Formula & Space group & System & Method & Remark & a_iso for calcium-43 [MHz] & Anisotropic ⁴³Ca hyperfine constant b (A∥ = a + 2b) [MHz] \\
\hline
β-Ga2O3 & C2/m & Al on Ga's site next to Ca on Ga's site, charge 0, spin 1/2, on the Ga site with 6 O at a mean 2.00 Å and the Ga site with 6 O at a mean 2.00 Å, about C1 symmetry, nucleus: Ca with 6 O at 2.14 to 2.32 Å, part of the defect, 2.32 Å from the atom with the most spin & HSE & the isotropic part lacks core polarization & 2.74 & -0.17 \\
wurtzite AlN & P63mc & Ca on Al's site next to Zn on Al's site, charge +1, spin 3/2, about Cs symmetry, nucleus: Ca with 5 N at 2.19 to 2.74 Å, part of the defect, 2.22 Å from the atom with the most spin & r2SCAN on HSE06 geometries & a state with opposed spins is lower; the ground state is unsure; the isotropic part lacks core polarization & -11.5 & 2.49 \\